DFT results

Crystal & Case & Theory & Remark & Thermochemical threshold energy at 0 K [eV] \\
\hline
gas-phase dissociative ionization e⁻ + Ru(cod)(CO) → Ru(cod)⁺ + CO + 2 e⁻ & cod: 1,5-cyclooctadiene & r2SCAN-D4//ωB97X-D3(BJ) & not checked against measurements & 8.14 \\
gas-phase ion-pair formation e⁻ + HfCl(OMe)2 → HfCl(OMe)⁺ + OCH3⁻ + e⁻ & - & CCSD(T)//ωB97X-D3(BJ) & not checked against measurements & 10.46 \\
gas-phase dissociative ionization e⁻ + nBu → 1-C4H8 + H⁺ + 2 e⁻ & parent molecule: butyl radical & CCSD(T)//ωB97X-D3(BJ) & not checked against measurements & 14.99 \\
TiO(g) + e⁻ → Ti⁻(g) + O(g) & - & CCSD(T)//ωB97X-D3(BJ) & not checked against measurements; some of this molecule's thresholds have a large triples correction & 6.92 \\
gas-phase dissociative ionization e⁻ + Mo(OMe)4 → Mo(OMe)3⁺ + OCH3 + 2 e⁻ & - & PBE0-D3(BJ)//ωB97X-D3(BJ) & not checked against measurements; a ground state's spin is unsure & 9.52 \\
gas-phase EI fragmentation InCl(OH$_2$) + e⁻ → [In(OH$_2$)]⁺ + Cl + 2e⁻ & - & ωB97M-V//ωB97X-D3(BJ) & not checked against measurements & 9.66 \\
gas-phase ion-pair formation e⁻ + n-C3F7 → C2F5⁺ + CF2⁻ + e⁻ & parent molecule: heptafluoropropyl radical & PBE0-D3(BJ)//ωB97X-D3(BJ) & not checked against measurements & 11.40 \\
gas-phase dissociative ionization e⁻ + Si(nPr)(OMe)3 → Si(nPr)(OMe)2 + OCH3⁺ (rearranged) + 2 e⁻ & - & B2GP-PLYP-D3(BJ)//ωB97X-D3(BJ) & not checked against measurements & 12.40 \\